Simulation summary

Crystal, Symmetry, System, Method, Remark, Result, experiment
InB5P3As3, "Cm, #8", +3% shear strain between [100] and [010], r²SCAN, -, nearest-neighbor distance averaged over all atoms 2.043 Å; minimum distance from As to its nearest neighbors 2.010 Å; longest As–neighbour distance in the first coordination sphere 2.498 Å, -
CrCo2Zn3, "Cmmm, #65", -, PET-OMat-S (machine-learned potential), -, bulk modulus K 115 GPa, -
Ba4Au4AsPBi2, P-6m2, -, r²SCAN, -, mass density 8.575 g/cm^3; nearest-neighbor distance averaged over all atoms 2.992 Å; unit-cell edge length a 4.747 Å; lattice constant c 18.47 Å; mean first-shell distance ⟨R⟩ for the Ba site 3.628 Å, -
CeZnGe, "P63/mmc, #194", -, r²SCAN, -, "near-Fermi-level density of states (DOS, window half-width ≈ 0.2 eV) 0.718 states/eV per atom; DOS spin polarization near E_F 1.07 %; maximum spin magnetic moment on a single atom 1.134 μ_B", -
In2Ga3Al3Sb8, P3m1, -, PET-OMat-S (machine-learned potential), -, E_form -0.12 eV/atom, -
ordered MgSe0.125Te0.875, "Pmm2, #25", +1.5% uniaxial strain along [010], HSE06, -, unit-cell edge length a 4.530 Å; unit-cell parameter b 9.197 Å; lattice constant c 12.63 Å; mass density 3.680 g/cm^3; nearest-neighbor distance averaged over all atoms 2.749 Å; minimum distance from Se to its nearest neighbors 2.621 Å, -
MnF2 (manganese(II) fluoride), "I4/mmm, #139", -, PBEsol+SOC, -, maximum spin magnetic moment on a single atom 4.567 μ_B; highest atom-resolved orbital moment m_L in absolute value 0.001 μ_B, "MnF2 (rutile, P42/mnm): ordered moment = 5 μB (for Mn)"
TiAl2Pt, "P4/mmm, #123", -, PET-OMat-S (machine-learned potential), -, G_Hill 62.30 GPa; Hill-averaged Young's modulus 162.8 GPa; elastic stiffness constant C11 204.0 GPa; elastic stiffness constant C12 124.7 GPa; elastic stiffness constant C13 104.4 GPa; elastic stiffness constant C33 193.2 GPa, -
URhSn, P-62m, -, HSE06, -, magnetic moment per atom 0.70 μB per atom, -
GdOH, "R-3m, #166", +3% biaxial strain in the (0001) plane, DD-r2SCANH, "doubtful: the k-points may have missed a band edge, or a crossing of bands", theoretical band gap E_g 4.50 eV, -
Ni8CuAg, P4/m, -, r²SCAN, -, mass density 9.444 g/cm^3; nearest-neighbor distance averaged over all atoms 2.434 Å; unit-cell edge length a 5.634 Å; lattice constant c 3.550 Å; mean Ni-site bond distance (CN = 12) 2.514 Å, -
Sr3Sb2O8, "R-3m, #166", +2% biaxial strain in the (0001) plane, PET-OMAD-S (machine-learned potential), -, average volume per atom 16.0 Å³ per atom, -
InBP2, "P3m1, #156", -1.5% biaxial strain in the (0001) plane, PET-OMat-S (machine-learned potential), -, strain-induced change in total energy 3.065 meV/atom; half-trace of the in-plane stress tensor (compression negative) -1.597 GPa, -
B3Al5As3Bi5, "R3m, #160", -, PET-MAD-S 1.6 (machine-learned potential), -, G_Hill 33.66 GPa; Hill-averaged Young's modulus 84.78 GPa; elastic stiffness constant C11 98.34 GPa; elastic stiffness constant C12 31.19 GPa; elastic stiffness constant C13 35.43 GPa; elastic stiffness constant C33 134.0 GPa, -
IrNi5, P-62m, at 4 GPa, PBEsol, -, unit-cell edge length a 4.311 Å; lattice constant c 4.083 Å; mass density 12.27 g/cm^3; nearest-neighbor distance averaged over all atoms 2.483 Å; minimum distance from Ni to its nearest neighbors 2.476 Å; longest Ni–neighbour distance in the first coordination sphere 2.514 Å, -
Fe2Ni7, "P-31m, #162", -, PBEsol, -, "near-Fermi-level density of states (DOS, window half-width ≈ 0.2 eV) 0.981 states/eV per atom; DOS spin polarization near E_F -67.10 %; maximum spin magnetic moment on a single atom 2.579 μ_B", -